Computed values

formula	symmetry	system	theory	remark	result
TaTiRu2Rh2Co2	Pmmm	+1.2% biaxial strain in the (001) plane	GGA-PBEsol	-	longest distance from Ta to its first shell of neighbours 2.683 Å; strain normal to the (001) plane -1.198 %
monoclinic TaNb2VO10	Pm, No. 6	P = 6 GPa	r²SCAN	-	longest distance from Ta to its first shell of neighbours 2.163 Å; change in volume -8.927 %
orthorhombic ZrTaNb2N4	Pmm2, No. 25	+1.2% equibiaxial strain in (001)	GGA-PBEsol	-	longest distance from Ta to its first shell of neighbours 2.216 Å; strain normal to the (001) plane -0.762 %
orthorhombic Ta2VNbO10	Amm2, No. 38	-	GGA-PBE	-	longest distance from Ta to its first shell of neighbours 2.037 Å
Ti2TaNi2PdGe3	Amm2	+0.75% biaxial strain in the (001) plane	GGA-PBEsol	-	longest distance from Ta to its first shell of neighbours 3.274 Å; strain normal to the (001) plane -0.657 %
orthorhombic Ta2O5 (tantala)	Pmm2, No. 25	+1.6% equibiaxial strain in (001)	LDA	-	longest distance from Ta to its first shell of neighbours 2.368 Å; strain normal to the (001) plane -0.964 %
ZrTi2TaVN5	Imm2	-	GGA-PBE	-	longest distance from Ta to its first shell of neighbours 2.179 Å
Ta5NbC6	Pmmm	-1.5% biaxial strain in the (001) plane	GGA-PBEsol	-	longest distance from Ta to its first shell of neighbours 2.220 Å; strain normal to the (001) plane 0.913 %
monoclinic TaMo3S6Se2	Pm, No. 6	+2% equibiaxial strain in (001)	PBE+D3(BJ)	-	longest distance from Ta to its first shell of neighbours 2.577 Å; strain normal to the (001) plane -0.583 %
orthorhombic Ta2NbPS10	Pmm2, No. 25	P = 0.5 GPa	GGA-PBEsol	doubtful: the cell's symmetry or starting geometry may have kept it from a lower structure	longest distance from Ta to its first shell of neighbours 2.660 Å; change in volume -0.712 %
monoclinic ordered Ta0.5Nb0.5Si0.75Ge0.25	Pm, No. 6	+1.5% equibiaxial strain in (001)	GGA-PBEsol	-	longest distance from Ta to its first shell of neighbours 3.277 Å; strain normal to the (001) plane -1.695 %
orthorhombic TaW2N3	Amm2, No. 38	+3% equibiaxial strain in (100)	GGA-PBEsol	-	longest distance from Ta to its first shell of neighbours 2.227 Å; strain normal to the (100) plane -1.862 %
monoclinic ordered Ta0.25Nb0.75P	C2, No. 5	uniaxial [100] strain of -0.5%	GGA-PBEsol	-	longest distance from Ta to its first shell of neighbours 2.524 Å; mean transverse strain 0.142 %
orthorhombic TiTaCoAl3	Amm2, No. 38	-	r²SCAN	-	longest distance from Ta to its first shell of neighbours 2.978 Å
orthorhombic Ta2NbSi6	C222, No. 21	-1.5% equibiaxial strain in (001)	r²SCAN	-	longest distance from Ta to its first shell of neighbours 2.785 Å; strain normal to the (001) plane 0.531 %
TaNbMo2	P2/m	+1.2% uniaxial strain along [100]	GGA-PBEsol	-	longest distance from Ta to its first shell of neighbours 2.835 Å; mean transverse strain -0.461 %